Calculated properties

N2O over fluorinated c-Y2O3(111) (bixbyite, 3.1 F_br per nm²), molecular adsorption, coverage 0.52 nm⁻² by RPBE-D3//r2SCAN+rVV10 (remark: not checked against measurements) => adsorption energy, negative when adsorption is favourable -0.32 eV
atomic Br on Si-terminated tetragonal WSi2(112) with 6.4 Br per nm² preadsorbed, slab cell with a surface area of 1.24 nm² by optB88-vdW//rev-vdW-DF2 (remark: the same calculation in rev-vdW-DF2 missed its lab check on clean surfaces; the surface itself rearranges; the layer rearranges into a higher form than its reference, and a lower one may exist; the layer has a lower arrangement that the search missed) => surface binding energy of the adsorbate, Eb (negative if bound) -2.70 eV, ΔΔE_ads vs. clean surface (positive = weaker binding) 0.58 eV
NH3 adsorbed on Mo(321) with an Cl precoverage of 7.2 nm⁻², slab cell with a surface area of 1.11 nm² by rev-vdW-DF2 (remark: this method missed its lab check on clean surfaces) => surface binding energy of the adsorbate, Eb (negative if bound) -1.17 eV, ΔΔE_ads vs. clean surface (positive = weaker binding) 0.02 eV
CO adsorbed on bare monoclinic WO3(001), coverage 0.92 per nm², intact by RPBE-D3//r2SCAN+rVV10 => adsorption energy, negative when adsorption is favourable -0.40 eV
TaCl5 adsorbed on 4H-SiC(0001), with one H on each top Si atom, coverage 1.02 per nm², intact by HSE06-D3//r2SCAN+rVV10 (remark: not checked against measurements) => adsorption energy, negative when adsorption is favourable -0.55 eV
CH3/Ir(211) (methylcyclopentadienyl precoverage 1.6 nm⁻²), slab cell with a surface area of 1.82 nm² by optB88-vdW//rev-vdW-DF2 (remark: the same calculation in rev-vdW-DF2 missed its lab check on clean surfaces) => surface binding energy of the adsorbate, Eb (negative if bound) -2.50 eV
Al(CH3CH(CH2)CH3)I2 adsorbed on Al/Cu-terminated η2-CuAl(001) (axes b < c < a) by RPBE//rev-vdW-DF2 (remark: the same calculation in rev-vdW-DF2 missed its lab check) => surface binding energy of the adsorbate, Eb (negative if bound) -1.15 eV, formation energy taking Al(s), CH4(g), HI(g) and H2(g) as the reference states 0.09 eV
atomic Cl adsorbed on Ni/Si-terminated NiSi(111) precovered with 1.9 (EtCp) per nm², slab cell with a surface area of 1.54 nm² by rev-vdW-DF2 (remark: this method missed its lab check on clean surfaces) => surface binding energy of the adsorbate, Eb (negative if bound) -3.93 eV
AlI3 on Al/Ni-terminated NiAl(110) with preadsorbed Cp (3.7 nm⁻²), slab cell with a surface area of 1.64 nm² by rev-vdW-DF2 (remark: this method missed its lab check on clean surfaces; an adsorbed state may be short-lived; it may split as it lands) => surface binding energy of the adsorbate, Eb (negative if bound) -1.46 eV
H2 adsorbed on Ru(0001) precovered with 2.9 PF3 per nm², 1.02 nm² cell by r2SCAN+rVV10//rev-vdW-DF2 (remark: the same calculation in rev-vdW-DF2 missed its lab check on clean surfaces) => surface binding energy of the adsorbate, Eb (negative if bound) -0.70 eV
TaCl5(ads) on TaSi2(10-12) (Si-term., 3.9 N(CH3)2/nm² preadsorbed), slab cell with a surface area of 1.53 nm² by r2SCAN+rVV10//rev-vdW-DF2 (remark: the same calculation in rev-vdW-DF2 missed its lab check on clean surfaces) => surface binding energy of the adsorbate, Eb (negative if bound) -0.70 eV
InMe3 adsorbed on bare Si(111), with adatoms and rest atoms (2×2), molecular adsorption, coverage 0.65 nm⁻² by rev-vdW-DF2//r2SCAN+rVV10 (remark: the same calculation in r2SCAN+rVV10 missed its lab check; at best metastable, as a reacted form is lower in r2SCAN+rVV10) => adsorption energy, negative when adsorption is favourable -0.98 eV
hexafluoroacetylacetone (enol) adsorbed on GaN(0001), with OH on three in four of the top Ga atoms and H2O on the rest, molecular adsorption, coverage 0.95 nm⁻² by rev-vdW-DF2//r2SCAN+rVV10 (remark: not checked against measurements; the slab has an unscreened polarization field; the surface is metastable, as it has a lower form; at best metastable, as a reacted form is lower in r2SCAN+rVV10) => adsorption energy, negative when adsorption is favourable -0.60 eV
hexafluoroacetylacetone (enol) adsorbed on bare bixbyite In2O3(111), molecular adsorption, coverage 0.56 nm⁻² by RPBE-D3//r2SCAN+rVV10 (remark: not checked against measurements) => adsorption energy, negative when adsorption is favourable -1.23 eV
N2H4/fluorinated m-ZrO2(-111) (18.0 F nm⁻²), molecular adsorption, coverage 0.75 nm⁻² by HSE06-D3//r2SCAN+rVV10 (remark: not checked against measurements; the surface is metastable, as it has a lower form; a bond of the surface opens) => adsorption energy, negative when adsorption is favourable -1.49 eV
CO2 adsorbate on a bare β-Si3N4(0001) slab, molecular adsorption, coverage 0.67 nm⁻² by ωB97M-V//r2SCAN+rVV10 (remark: not checked against measurements; the surface is metastable, as it has a lower form) => adsorption energy, negative when adsorption is favourable -3.71 eV
CoCp(CO)2 adsorbed on hydroxylated wurtzite ZnO(0001), with 5.6 bridging OH per nm², molecular adsorption, coverage 0.92 nm⁻² by rev-vdW-DF2//r2SCAN+rVV10 (remark: not checked against measurements; the slab has an unscreened polarization field; a bond of the surface opens) => adsorption energy, negative when adsorption is favourable -1.57 eV
Ru(CO)4 adsorption on the Ru/Si-terminated CsCl-type RuSi(110) surface bearing 5.1 Cl per nm², slab cell with a surface area of 0.97 nm² by rev-vdW-DF2 (remark: this method missed its lab check on clean surfaces; the layer rearranges into a higher form than its reference, and a lower one may exist) => surface binding energy of the adsorbate, Eb (negative if bound) -3.10 eV
SiH4 adsorbed on Si-terminated C54-TiSi2(111) precovered with 3.9 (Cp) per nm², 1.82 nm² cell by optB88-vdW//rev-vdW-DF2 (remark: the same calculation in rev-vdW-DF2 missed its lab check on clean surfaces; the layer has a lower arrangement that the search missed) => surface binding energy of the adsorbate, Eb (negative if bound) -0.35 eV
Rh(acac)(CO)2 adsorbed on Rh(211) precovered with 7.9 NH per nm², 1.78 nm² cell, acac: acetylacetonate by rev-vdW-DF2 (remark: this method missed its lab check on clean surfaces) => surface binding energy of the adsorbate, Eb (negative if bound) -1.83 eV
MoCl4 on tetragonal MoSi2(112), Si-terminated, precovered with N(CH3)2 (4.0 nm⁻²), slab cell with a surface area of 1.24 nm² by r2SCAN+rVV10//rev-vdW-DF2 (remark: the same calculation in rev-vdW-DF2 missed its lab check on clean surfaces; the surface itself rearranges; a bond is so stretched that an adsorbate may be little more than its pieces; the layer rearranges into a higher form than its reference, and a lower one may exist; an adsorbed state may be short-lived) => surface binding energy of the adsorbate, Eb (negative if bound) -0.45 eV
N2 over fluorinated rutile TiO2(110) bearing F at 5.2 nm⁻² in terminal and 5.2 nm⁻² in bridging sites, molecular adsorption, coverage 0.87 nm⁻² by RPBE-D3//r2SCAN+rVV10 (remark: not checked against measurements; depends on the slab's thickness; the surface is metastable, as it has a lower form) => adsorption energy, negative when adsorption is favourable -0.12 eV
SiHCl3 adsorbed on Si-terminated MnP-type RhSi(011) (axes b < a < c) precovered with 7.6 Cl per nm², slab cell with a surface area of 1.58 nm² by rev-vdW-DF2 (remark: this method missed its lab check on clean surfaces) => surface binding energy of the adsorbate, Eb (negative if bound) -0.32 eV
TaCl5 adsorbed on bare GaAs(110), coverage 0.74 per nm², intact by rev-vdW-DF2//r2SCAN+rVV10 (remark: the same calculation in r2SCAN+rVV10 missed its lab check) => adsorption energy, negative when adsorption is favourable -1.30 eV
AsH3 on F-functionalized α-cristobalite SiO2(101) (4.9 F per nm²), molecular adsorption, coverage 0.61 nm⁻² by ωB97M-V//r2SCAN+rVV10 (remark: not checked against measurements) => adsorption energy, negative when adsorption is favourable -0.25 eV
Si2H6 adsorbate on delta-Ni2Si(100) indexed with b < a < c, Ni termination, precovered with Cl at 5.7 nm⁻², slab cell with a surface area of 1.05 nm² by r2SCAN+rVV10//rev-vdW-DF2 (remark: the same calculation in rev-vdW-DF2 missed its lab check on clean surfaces; the layer rearranges into a higher form than its reference, and a lower one may exist; it may split as it lands) => surface binding energy of the adsorbate, Eb (negative if bound) -1.82 eV, ΔΔE_ads vs. clean surface (positive = weaker binding) 1.62 eV
atomic Cl coadsorbed with a pre-existing H adlayer (7.8 atoms nm⁻²) on Si-terminated NiSi2(111), slab cell with a surface area of 1.15 nm² by optB88-vdW//rev-vdW-DF2 (remark: the same calculation in rev-vdW-DF2 missed its lab check on clean surfaces) => surface binding energy of the adsorbate, Eb (negative if bound) -3.06 eV, ΔΔE_ads vs. clean surface (positive = weaker binding) 0.51 eV
Co(tmeda)Cl2 adsorbed on Si-terminated CoSi2(111) precovered with 5.4 CH3 per nm², 1.49 nm² cell, tmeda: tetramethylethylenediamine by optB88-vdW//rev-vdW-DF2 (remark: the same calculation in rev-vdW-DF2 missed its lab check on clean surfaces; the surface itself rearranges) => surface binding energy of the adsorbate, Eb (negative if bound) -2.27 eV
CH4 on the fully Ge–H terminated Ge(110) surface, molecular adsorption, coverage 0.74 nm⁻² by r2SCAN+rVV10 (remark: not checked against measurements) => adsorption energy, negative when adsorption is favourable -0.10 eV
HfCp(NMe2)3 adsorbed on Si0.5Ge0.5(100), with OH on each dimer's Si and H on its Ge, on alternate sides of the row, molecular adsorption, coverage 0.82 nm⁻² by RPBE-D3//r2SCAN+rVV10 (remark: not checked against measurements; one random arrangement of the alloy) => adsorption energy, negative when adsorption is favourable -0.95 eV
Pt(MeCp)Me3 adsorbed on bare hexagonal La2O3(0001), molecular adsorption, coverage 0.83 nm⁻² by HSE06-D3//r2SCAN+rVV10 (remark: not checked against measurements) => adsorption energy, negative when adsorption is favourable -1.08 eV
Si(OEt)4 adsorbed on W(110), with half a layer of O in threefold hollows (2×1), molecular adsorption, coverage 0.88 nm⁻² by vdW-DF2 (remark: not checked against measurements) => adsorption energy, negative when adsorption is favourable -1.11 eV